First-principles data

Zr2CoCu (Amm2) by r²SCAN + SOC -> orbital moment μL of Co for spins parallel to the a axis 0.049 μB
Ba3Fe2IrO9 (barium iron iridium oxide) (No. 186) by r²SCAN + SOC -> orbital moment μL of Ir for spins parallel to the c axis 0.002 μB, orbital moment μL of Ir for spins parallel to the a axis -0.008 μB
V-Cr-Rh compound V4Cr3Rh (No. 123) by r²SCAN + SOC -> orbital moment μL of Rh for spins parallel to the c axis 0.019 μB, orbital moment μL of Rh for spins parallel to the a axis 0.020 μB
ScCo2RhB (scandium cobalt rhodium boride) (No. 123) by r²SCAN + SOC -> orbital moment μL of Co for spins parallel to the c axis 0.026 μB, orbital moment μL of B for spins parallel to the c axis -0.003 μB, orbital moment μL of B for spins parallel to the a axis 0.000 μB